First-principles data

compound  space group  system  functional  result
AlB2-type titanium diboride  No. 191  at 16 GPa  DFT (r2SCAN)  near-Fermi-level density of states (DOS, window half-width ≈ 0.2 eV) 0.118 states/eV per atom
Cu2AsCl  No. 156  -1% biaxial strain in the (0001) plane  DFT-PBE  near-Fermi-level density of states (DOS, window half-width ≈ 0.2 eV) 0.370 states/eV per atom; ⟨vF⟩ 4.946 10⁵ m/s
TaTiRu2Co2  No. 44  -3% biaxial strain in the (010) plane  DFT-PBEsol  near-Fermi-level density of states (DOS, window half-width ≈ 0.2 eV) 1.186 states/eV per atom; E(ε) − E(0) 34.65 meV per atom; mean in-plane stress σ∥ (positive = tensile) -13.85 GPa
Cu2Ta2P3Cl3  Amm2  -  DFT-PBE  near-Fermi-level density of states (DOS, window half-width ≈ 0.2 eV) 0.483 states/eV per atom